Computed values

low-cristobalite SiO2(101) (single-silanol coverage: 4.9 nm⁻²), band of the O-H stretch of weakly hydrogen-bonded OH bonded to Si (the lower in wavenumber of 2 such; one mode per cell) at the reacting site before the step O-SiMe3* + ZrCl4 → O-ZrCl3* + SiMe3Cl (earlier: SiMe3(NMe2) binds at O-H and loses NMe2 as HNMe2), cell area 1.6 nm² by PBEsol → mean length of the stretching bonds 0.984 Å